Calculated properties

amorphous Al₂O₃ capped with amorphous HfO₂, O atom (bonded to 3 Hf at 2.03 to 2.24 Å; 1.8 Å from the defect's centre; 2.5 Å into the amorphous HfO2 from the interface) at an O vacancy (charge +1; spin moment 1 μB; 4.1 Å into the amorphous HfO2 from the interface) in a stack
functional: hybrid DFT (HSE06)
remark: one small model of the interface; includes a wider rearrangement of the stack
ground-state intrinsic atomic orbital (IAO) charge on the oxygen atom: -0.76 e